Computed values

According to ωB97M(2) with measured sublimation enthalpies, the reaction Ru(CH2CHCHCH2)(PhEt)(g) + 24 N2O(g) → Ru(s) + 12 CO2(g) + 8 H2(g) + 24 N2(g) (PhEt: ethylbenzene) (remark: the same calculation in ωB97M-V missed its lab check) has a Δ_rH(298 K) of -70.94 eV.
At the ωB97M-V with measured sublimation enthalpies level, the reaction MoHCp(CO)3(g) + 1/2 (CH3)2NNH2(g) → Mo(s) + CpH(g) + 1/4 CH2CHCCH(g) + 1/2 CH3NCH2(g) + 3/2 CO2(g) + 1/2 HCN(g) (remark: this method missed its lab check) shows a Δ_rH(298 K) of -0.16 eV.